First-principles data

formula & space group & system & method & remark & result \\
\hline
WC & P-6m2, No. 187 & WC prototype, [2-1-10] tensile loading, all other stresses zero & r2SCAN & - & transverse strain ε⊥ orthogonal to [0001] and the load under an applied tensile strain of 30% -11.5 % \\
CoSi2 & Fm-3m, No. 225 & CaF2 prototype, tensile axis ∥ [100], constant hydrostatic P = 4 GPa, other σij relaxed, σ = ε = 0 under pressure alone & r2SCAN & run without spin, though a magnetic state lies lower at the highest stress; past the first instability in r2SCAN & ε_trans along [010] at ε_axial = +15% -4.9 %; ε_trans along [010] at ε_axial = +17.5% -5.6 %; ε_trans along [010] at ε_axial = +20% -6.2 %; ε_trans along [010] at ε_axial = +22.5% -6.7 %; ε_trans along [010] at ε_axial = +25% -7.1 %; ε_trans along [010] at ε_axial = +27.5% -7.5 % \\
SiO2 & P3121, No. 152 & low-quartz structure, tension ∥ [2-1-10], all other σij = 0 & r2SCAN & - & transverse strain ε⊥ orthogonal to [01-10] and the load under an applied tensile strain of 30% -11.9 %; transverse strain ε⊥ orthogonal to [01-10] and the load under an applied tensile strain of 32.5% -13.0 % \\
Ge & Fd-3m, No. 227 & compressive loading in the [110] direction, uniaxial stress state & r2SCAN & - & transverse strain along [001] at 12% compressive strain 4.1 %; transverse strain along [001] at 14% compressive strain 4.4 %; transverse strain along [001] at 15% compressive strain 4.6 %; transverse strain along [001] at 15.5% compressive strain 4.7 %; transverse strain along [001] at 16% compressive strain 4.1 % \\
Al & Fm-3m, No. 225 & pulled along [111] under a steady isostatic pressure of 8 GPa, otherwise free to deform, stress and strain zeroed after pressurization & r2SCAN & - & ε_trans along [1-10] at ε_axial = +15% -2.6 %; ε_trans along [1-10] at ε_axial = +17.5% -2.8 % \\
InP & F-43m, No. 216 & uniaxial tension along [100] superimposed on a constant hydrostatic tensile stress of 2 GPa, other stress components relaxed, stress and strain relative to the hydrostatic state & r2SCAN & - & ε_trans along [010] at ε_axial = +1% -0.3 %; ε_trans along [010] at ε_axial = +2.5% -0.8 %; ε_trans along [010] at ε_axial = +5% -1.5 %; ε_trans along [010] at ε_axial = +7.5% -2.2 %; ε_trans along [010] at ε_axial = +10% -2.8 %; ε_trans along [010] at ε_axial = +12.5% -3.3 % \\
Ru & P63/mmc, No. 194 & uniaxial tension along [2-1-10] superimposed on a constant hydrostatic tensile stress of 2 GPa, other stress components relaxed, stress and strain relative to the hydrostatic state & r2SCAN & - & ε_trans along [0001] at ε_axial = +13.8% -3.3 %; ε_trans along [0001] at ε_axial = +15% -3.7 % \\
HfO2 & P21/c, No. 14 & baddeleyite-type, a < b < c setting, β = 100°, [100] compression with zero transverse and shear stresses & r2SCAN & - & strain perpendicular to both the compression axis and [010] at 0.8% axial shortening 0.1 %; strain perpendicular to both the compression axis and [010] at 2% axial shortening 0.2 %; strain perpendicular to both the compression axis and [010] at 4% axial shortening 0.3 %; strain perpendicular to both the compression axis and [010] at 6% axial shortening 0.5 %; strain perpendicular to both the compression axis and [010] at 8% axial shortening 0.8 %; strain perpendicular to both the compression axis and [010] at 10% axial shortening 1.3 % \\
CaF2 & Fm-3m, No. 225 & C1 (fluorite) structure, fully relaxed tensile deformation in the [111] direction & r2SCAN & - & ε_trans along [1-10] at ε_axial = +1% -0.3 %; ε_trans along [1-10] at ε_axial = +2.5% -0.8 %; ε_trans along [1-10] at ε_axial = +5% -1.5 %; ε_trans along [1-10] at ε_axial = +7.5% -2.2 %; ε_trans along [1-10] at ε_axial = +10% -2.8 % \\
TiSi2 & Fddd, No. 70 & C54 structure, axes b < a < c, in compression along [001], other stresses relaxed & r2SCAN & - & transverse strain along [100] at 0.8% compressive strain 0.0 %; transverse strain along [100] at 2% compressive strain 0.1 %; transverse strain along [100] at 4% compressive strain 0.2 %; transverse strain along [100] at 6% compressive strain 0.4 %; transverse strain along [100] at 8% compressive strain 0.7 %; transverse strain along [100] at 10% compressive strain 1.1 % \\
GaN & P63mc, No. 186 & wurtzite phase, under uniaxial compressive stress in the [2-1-10] direction & r2SCAN & past the first instability in r2SCAN & strain perpendicular to both the compression axis and [0001] at 16% axial shortening 4.8 %; strain perpendicular to both the compression axis and [0001] at 18% axial shortening 5.3 %; strain perpendicular to both the compression axis and [0001] at 20% axial shortening 5.8 %; strain perpendicular to both the compression axis and [0001] at 22% axial shortening 6.3 %; strain perpendicular to both the compression axis and [0001] at 24% axial shortening 7.0 %; strain perpendicular to both the compression axis and [0001] at 26% axial shortening 7.5 % \\
GaAs & F-43m & ordered alloy with C on 1 of 8 As sites, neutral Ga8As7C cell of symmetry F-43m, in tension along [111], other stresses relaxed & r2SCAN & - & transverse strain ε⊥ orthogonal to [1-10] and the load under an applied tensile strain of 1% -0.2 %; transverse strain ε⊥ orthogonal to [1-10] and the load under an applied tensile strain of 2.5% -0.5 %; transverse strain ε⊥ orthogonal to [1-10] and the load under an applied tensile strain of 5% -1.0 %; transverse strain ε⊥ orthogonal to [1-10] and the load under an applied tensile strain of 7.5% -1.4 %; transverse strain ε⊥ orthogonal to [1-10] and the load under an applied tensile strain of 10% -1.7 %; transverse strain ε⊥ orthogonal to [1-10] and the load under an applied tensile strain of 12.5% -1.9 % \\
TiN & Fm-3m, No. 225 & compressive loading in the [110] direction, uniaxial stress state & r2SCAN & - & transverse strain along [001] at 0.8% compressive strain 0.1 %; transverse strain along [001] at 2% compressive strain 0.3 %; transverse strain along [001] at 4% compressive strain 0.5 %; transverse strain along [001] at 6% compressive strain 0.7 %; transverse strain along [001] at 8% compressive strain 0.9 %; transverse strain along [001] at 10% compressive strain 1.0 % \\
Si & Fd-3m, No. 227 & ordered alloy with O substituting for 1 of 16 Si atoms, [111] tensile test of neutral orthorhombic Imm2 Si15O, all but the axial stress relaxed & r2SCAN & the cell distorts with no load, and only one orientation of that was followed & ε_trans along [01-1] at ε_axial = +1% -0.1 %; ε_trans along [01-1] at ε_axial = +2.5% -0.4 %; ε_trans along [01-1] at ε_axial = +5% -0.8 %; ε_trans along [01-1] at ε_axial = +7.5% -1.1 %; ε_trans along [01-1] at ε_axial = +10% -1.4 %; ε_trans along [01-1] at ε_axial = +12.5% -1.6 % \\
In & I4/mmm, No. 139 & body-centred tetragonal structure, in tension along [001], other stresses relaxed & r2SCAN & in r2SCAN the structure is unstable, or nearly so, even before it's strained & transverse strain ε⊥ orthogonal to [100] and the load under an applied tensile strain of 45% -7.1 %; transverse strain ε⊥ orthogonal to [100] and the load under an applied tensile strain of 47.5% -7.1 %; transverse strain ε⊥ orthogonal to [100] and the load under an applied tensile strain of 50% -7.2 % \\
Ga2O3 & C2/m, No. 12 & β-Ga2O3 structure, b < c < a, β = 104°, uniaxial tensile stress along [10-1] & r2SCAN & - & transverse strain ε⊥ orthogonal to [010] and the load under an applied tensile strain of 1% -0.3 %; transverse strain ε⊥ orthogonal to [010] and the load under an applied tensile strain of 2.5% -0.7 %; transverse strain ε⊥ orthogonal to [010] and the load under an applied tensile strain of 5% -1.3 %; transverse strain ε⊥ orthogonal to [010] and the load under an applied tensile strain of 7.5% -1.9 %; transverse strain ε⊥ orthogonal to [010] and the load under an applied tensile strain of 8.8% -2.1 % \\
W & Im-3m, No. 229 & compressive loading in the [100] direction, uniaxial stress state & r2SCAN & - & strain perpendicular to both the compression axis and [010] at 10.9% axial shortening 4.0 %; strain perpendicular to both the compression axis and [010] at 12% axial shortening 4.8 %; strain perpendicular to both the compression axis and [010] at 14% axial shortening 7.1 % \\
AlRu & Pm-3m, No. 221 & under [111] uniaxial tensile stress & r2SCAN & run without spin, though a magnetic state lies lower at the highest stress & transverse strain ε⊥ orthogonal to [1-10] and the load under an applied tensile strain of 1% -0.3 %; transverse strain ε⊥ orthogonal to [1-10] and the load under an applied tensile strain of 2.5% -0.6 %; transverse strain ε⊥ orthogonal to [1-10] and the load under an applied tensile strain of 5% -1.2 %; transverse strain ε⊥ orthogonal to [1-10] and the load under an applied tensile strain of 7.5% -1.8 %; transverse strain ε⊥ orthogonal to [1-10] and the load under an applied tensile strain of 10% -2.4 %; transverse strain ε⊥ orthogonal to [1-10] and the load under an applied tensile strain of 12.5% -3.0 % \\
CdTe & F-43m, No. 216 & under [111] uniaxial tensile stress & r2SCAN & - & transverse strain ε⊥ orthogonal to [1-10] and the load under an applied tensile strain of 15% -2.8 %; transverse strain ε⊥ orthogonal to [1-10] and the load under an applied tensile strain of 15.7% -2.8 %; transverse strain ε⊥ orthogonal to [1-10] and the load under an applied tensile strain of 16.2% -2.8 %; transverse strain ε⊥ orthogonal to [1-10] and the load under an applied tensile strain of 16.9% -2.7 %; transverse strain ε⊥ orthogonal to [1-10] and the load under an applied tensile strain of 17.5% -2.6 % \\
Ta & Im-3m, No. 229 & under [110] uniaxial tensile stress & r2SCAN & past the first instability in r2SCAN & ε_trans along [001] at ε_axial = +10% -5.9 %; ε_trans along [001] at ε_axial = +12.5% -6.9 %; ε_trans along [001] at ε_axial = +15% -7.1 %; ε_trans along [001] at ε_axial = +17.5% -7.3 %; ε_trans along [001] at ε_axial = +20% -6.7 %; ε_trans along [001] at ε_axial = +22.5% -7.0 % \\
Rh & Fm-3m, No. 225 & uniaxial tension along [100] superimposed on a constant hydrostatic tensile stress of 2 GPa, other stress components relaxed, stress and strain relative to the hydrostatic state & r2SCAN & run without spin, though a magnetic state lies lower at the highest stress & transverse strain ε⊥ orthogonal to [010] and the load under an applied tensile strain of 1% -0.3 %; transverse strain ε⊥ orthogonal to [010] and the load under an applied tensile strain of 2.5% -0.7 %; transverse strain ε⊥ orthogonal to [010] and the load under an applied tensile strain of 5% -1.3 %; transverse strain ε⊥ orthogonal to [010] and the load under an applied tensile strain of 7.5% -1.9 %; transverse strain ε⊥ orthogonal to [010] and the load under an applied tensile strain of 10% -2.4 % \\
Al2Pt & Fm-3m, No. 225 & C1 (fluorite) structure, fully relaxed tensile deformation in the [111] direction & r2SCAN & past the first instability in r2SCAN & ε_trans along [1-10] at ε_axial = +32.5% -8.8 %; ε_trans along [1-10] at ε_axial = +35% -9.0 %; ε_trans along [1-10] at ε_axial = +37.5% -9.1 % \\
WSi2 & I4/mmm, No. 139 & C11b, compression ∥ [110], all other σij = 0 & r2SCAN & - & strain perpendicular to both the compression axis and [001] at 12% axial shortening 1.4 %; strain perpendicular to both the compression axis and [001] at 14% axial shortening 1.8 % \\
AlNi & Pm-3m, No. 221 & compressive loading in the [110] direction, uniaxial stress state & r2SCAN & - & strain perpendicular to both the compression axis and [001] at 12% axial shortening -2.7 %; strain perpendicular to both the compression axis and [001] at 14% axial shortening -2.8 % \\
NiSi & Pnma, No. 62 & MnP-type, b < a < c, uniaxial tension along [011], all other stress components relaxed & r2SCAN & - & transverse strain ε⊥ orthogonal to [100] and the load under an applied tensile strain of 1% -0.3 %; transverse strain ε⊥ orthogonal to [100] and the load under an applied tensile strain of 2.5% -0.8 %; transverse strain ε⊥ orthogonal to [100] and the load under an applied tensile strain of 5% -1.6 %; transverse strain ε⊥ orthogonal to [100] and the load under an applied tensile strain of 6.2% -1.7 %; transverse strain ε⊥ orthogonal to [100] and the load under an applied tensile strain of 7.5% -1.9 % \\
Mo & Im-3m, No. 229 & uniaxial tension along [111] superimposed on a constant hydrostatic tensile stress of 2 GPa, other stress components relaxed, stress and strain relative to the hydrostatic state & r2SCAN & past the first instability in r2SCAN & ε_trans along [1-10] at ε_axial = +22.5% -5.9 %; ε_trans along [1-10] at ε_axial = +25% -6.5 %; ε_trans along [1-10] at ε_axial = +27.5% -7.2 % \\
MgO & Fm-3m, No. 225 & under [110] uniaxial tensile stress & r2SCAN & - & transverse strain ε⊥ orthogonal to [001] and the load under an applied tensile strain of 1% 0.0 %; transverse strain ε⊥ orthogonal to [001] and the load under an applied tensile strain of 2.5% -0.1 %; transverse strain ε⊥ orthogonal to [001] and the load under an applied tensile strain of 5% -0.1 %; transverse strain ε⊥ orthogonal to [001] and the load under an applied tensile strain of 7.5% 0.0 %; transverse strain ε⊥ orthogonal to [001] and the load under an applied tensile strain of 10% 0.2 %; transverse strain ε⊥ orthogonal to [001] and the load under an applied tensile strain of 12.5% 0.4 % \\
BAs & F-43m, No. 216 & under [110] uniaxial tensile stress & r2SCAN & - & ε_trans along [001] at ε_axial = +1% -0.2 %; ε_trans along [001] at ε_axial = +2.5% -0.6 %; ε_trans along [001] at ε_axial = +5% -1.1 %; ε_trans along [001] at ε_axial = +7.5% -1.7 %; ε_trans along [001] at ε_axial = +10% -2.3 %; ε_trans along [001] at ε_axial = +12.5% -3.0 % \\
Al2O3 & R-3c, No. 167 & corundum prototype, [10-11] tensile test, uniaxial stress state & r2SCAN & - & transverse strain ε⊥ orthogonal to [-12-10] and the load under an applied tensile strain of 13.9% -4.5 %; transverse strain ε⊥ orthogonal to [-12-10] and the load under an applied tensile strain of 15% -4.8 %; transverse strain ε⊥ orthogonal to [-12-10] and the load under an applied tensile strain of 16.2% -5.2 %; transverse strain ε⊥ orthogonal to [-12-10] and the load under an applied tensile strain of 17.5% -5.6 % \\
AlN & P63mc & ordered alloy with P on 1 of 8 N sites, wurtzite structure, neutral Al8N7P cell of symmetry P3m1, in tension along [0001], other stresses relaxed & r2SCAN & - & transverse strain ε⊥ orthogonal to [2-1-10] and the load under an applied tensile strain of 11.9% -1.5 %; transverse strain ε⊥ orthogonal to [2-1-10] and the load under an applied tensile strain of 12.5% -1.5 % \\
InAs & F-43m & in tension along [111], other stresses relaxed & r2SCAN & - & transverse strain ε⊥ orthogonal to [1-10] and the load under an applied tensile strain of 1% -0.2 %; transverse strain ε⊥ orthogonal to [1-10] and the load under an applied tensile strain of 2.5% -0.5 %; transverse strain ε⊥ orthogonal to [1-10] and the load under an applied tensile strain of 5% -1.0 %; transverse strain ε⊥ orthogonal to [1-10] and the load under an applied tensile strain of 7.5% -1.4 %; transverse strain ε⊥ orthogonal to [1-10] and the load under an applied tensile strain of 10% -1.7 %; transverse strain ε⊥ orthogonal to [1-10] and the load under an applied tensile strain of 12.5% -1.9 % \\
C & Fd-3m, No. 227 & under [221] uniaxial tensile stress & r2SCAN & - & ε_trans along [1-10] at ε_axial = +1% 0.0 %; ε_trans along [1-10] at ε_axial = +2.5% -0.1 %; ε_trans along [1-10] at ε_axial = +5% -0.1 %; ε_trans along [1-10] at ε_axial = +7.5% -0.2 %; ε_trans along [1-10] at ε_axial = +10% -0.3 %; ε_trans along [1-10] at ε_axial = +12.5% -0.3 % \\